Simulation summary

crystal & theory & shortest adsorbate-to-substrate O–W bond distance [angstrom] & shortest adsorbate-to-substrate C–W bond distance [angstrom] & O–C bond length in the adsorbate [angstrom] & C–F bond length in the adsorbate [angstrom] \\
\hline
CFO adsorbed on the W (110) facet & rev-vdW-DF2 & 2.10 & 2.14 & 1.40 & 1.37 \\